α-Se4N4: calculated and measured properties

Density: calculated: r²SCAN+D3(BJ) 4.224 g/cm³; r²SCAN+rVV10 4.26 g/cm³ | lab: 4.2 g/cm³ (monoclinic)